DFT results

When tetragonal rhenium disilicide is calculated with DFT-r2SCAN, the formation enthalpy is -0.15 eV per atom. Experimentally, it has a formation enthalpy of -90.4 kJ/mol (tetragonal, 298 K, uncertainty 31.4 kJ/mol).
We ran DFT-r2SCAN on the (001) surface plane of BaSrLa₂Sc₂HfRu₂As₂O₈ [I4mm] and found that its specific surface energy is 0.98 J m⁻².
We ran r²SCAN+rVV10 on AuSn₂ [P3̄m1] and found that its formation enthalpy is -0.07 eV per atom. Measurements on AuSn2 (ε, Pbca) find a formation enthalpy of -42.43 kJ/mol (273 K).
When SbTe₂ [P3̄m1] is calculated with rev-vdW-DF2, the ρ is 6.55 g/cm3, the signed distance to the hull of all other phases (positive above) is 59 meV per atom and the total DOS at the Fermi energy is 0.67 per eV per atom.
We ran DFT-r2SCAN on hexagonal tungsten carbide and found that its 300 K resistivity of 8-nm-wide square nanowires calculated with the r²SCAN functional is 39.6 μΩ-cm.
We ran DFT-HSE06 on K₃In₃Si₂₀ [Pm3̄n] and found that its computed Eg (direct) is 1.13 eV.
When CaRe₄Si₂ [Cmmm] is calculated with Meep, on r²SCAN, the dense-line contrast of the mask is 93.2 % and the mask's best-focus shift between two pitches is 7.6 nm.
When SbSe₂ [P3̄m1] is calculated with G0W0 from r²SCAN, the quasiparticle band narrowing at the Fermi energy (G₀W₀ on top of r²SCAN) is -2 %, the occupied bandwidth from G₀W₀ on top of r²SCAN is 5.98 eV and the Z(EF) from r2SCAN-based G0W0 is 0.68.
We ran DFT-r2SCAN on Dy₃GaSn₄ [P6̄] and found that its room-temperature resistivity is 32.8 μΩ-cm.
When InGe₂P [Pmn2₁] is calculated with r²SCAN+rVV10 (remark: without LO-TO splitting), the highest-frequency Γ mode without LO–TO splitting is 361 1/cm.
We ran r²SCAN+U on CdNiPt₂O₆ [Cmmm] and found that its average volume per atom is 11.2 Å^3/atom.
When the (010) surface plane of V₂Rh₂Ge₉ [Imm2] is calculated with DFT-r2SCAN (remark: may be polar), the specific surface energy is 0.96 J m⁻².
We ran DFT-r2SCAN on Au2SiO3 [Cmcm] (temperature: 300) and found that its c-axis lattice thermal conductivity at room temperature from the Boltzmann transport equation with r2SCAN is 10.20 W/mK.
We ran r²SCAN+rVV10 on ordered In₀.₇₅Ga₀.₂₅S [Pm] and found that its ρ is 4.92 g/cm3, its signed distance to the hull of all other phases (positive above) is 29 meV per atom and its cohesive energy is 3.60 eV per atom.
We ran r²SCAN+rVV10 on TlYO₂ [R3̄m] and found that its average volume per atom is 16.7 Å^3/atom.
When ScZr₂N₃ [P3̄m1] is calculated with DFT-r2SCAN, the ρ is 6.30 g/cm3, the signed distance to the hull of all other phases (positive above) is 22 meV per atom, the cohesive energy is 6.99 eV per atom and the total DOS at the Fermi energy is 0.25 per eV per atom.
We ran Boltzmann equation in PET-MAD, on a structure that the potential relaxed and DFT didn't on Cu₃Au₃Ta₂Te₈ [R3m] (temperature: 300) and found that its average lattice thermal conductivity at room temperature from the Boltzmann transport equation with a machine-learned potential is 1.92 W/mK, its orientation-averaged phonon thermal conductivity at room temperature excluding phonon-isotope scattering (BTE with MLIP force constants) is 1.93 W/mK, its MLIP-predicted mean relative line width of the phonon modes at room temperature from the Peierls-Boltzmann equation is 3.08 %, its κC/(κP + κC) at room temperature (phonon BTE, ML potential) is 3.32 %, its relative weight of the four-phonon channel in the scattering of phonons that carry heat, from MLIP-based Boltzmann transport at room temperature is 13.6 % and its phonon mean free path at 50% cumulative lattice thermal conductivity at room temperature (BTE, machine-learning potential) is 128.0 nm.
We ran DFT-r2SCAN on ζ-Nb₄C₃ (spin-orbit: if heavy) and found that its ρph(300 K) along the best-conducting direction (r2SCAN, SOC-corrected where applicable) is 25.19 μΩ-cm, its maximum-to-minimum directional resistivity ratio from r2SCAN with any spin-orbit coupling correction is 2.02, its phonon-limited resistivity at 77 K from the Ziman formula (r2SCAN, including any spin-orbit correction) is 2.73 μΩ-cm, its phonon-limited TCR at room temperature (r2SCAN, including any SOC correction) is 0.433 % per K, its τ_Drude(300 K) is 13.1 fs and its r2SCAN plasma frequency is 3.51 eV.
When α-BiBO is calculated with HSE06 with spin-orbit coupling, the HSE06 Rashba fraction of the VBM spin texture is 26 %.
When Be₂Si₆H₁₁ [P1̄] is calculated with an independent-particle absorption spectrum (r²SCAN, shifted to HSE06's gap), the computed absorption onset relative to the band gap is 0.33 eV, the double refraction for 589 nm light is 0.555 and the refractive index n (λ = 589 nm) is 2.11.
We ran DFT-r2SCAN on CaLaC₄ [P4/mmm] and found that its average volume per atom is 16.6 Å^3/atom.
We ran DFT-r2SCAN on the (010) surface plane of Cu₂HgSiSe₃S [Cm] and found that its specific surface energy is 0.46 J m⁻².
When MgPdCuBi [F4̄3m] is calculated with DFT-r2SCAN, the formation enthalpy is -0.13 eV per atom.
We ran r²SCAN+rVV10 on C₂₉H₄ [P1̄] and found that its average volume per atom is 8.2 Å^3/atom.
We ran r²SCAN+D4 on the (101) surface plane of antimony(III) oxyfluoride [P2₁2₁2₁] and found that its ionisation energy is 6.51 eV.
We ran strained cells' stresses (r²SCAN+rVV10) on copper tantalum telluride [P4̄2m] (temperature: 600, bands: hse06, carriers: holes, doping: 19) and found that its longitudinal (P-wave) modulus fed into AMSET is 48 GPa.
When the (100) surface plane of HfTaO₃N [P2₁] is calculated with DFT-r2SCAN, the specific surface energy is 1.57 J m⁻².
When SnTa₂O₆ [P3̄1m] is calculated with DFT-r2SCAN, the formation enthalpy is -2.65 eV per atom.
When InNbO₂F₂ [Pca2₁] is calculated with DFT-HSE06, the computed Eg (direct) is 3.11 eV.
When MgPo₂ [Pnnm] is calculated with DFT-r2SCAN, the shear modulus is 15 GPa and the Young modulus is 38 GPa.
We ran DFT-HSE06 on PdTc₂O₈ [P4̄] and found that its computed Eg (direct) is 2.71 eV.
We ran r²SCAN+rVV10 on the (111̄) surface plane of Cs₃AlBi₂ [P2₁/c] (remark: perhaps lowered by a distortion) and found that its specific surface energy is 0.27 J m⁻².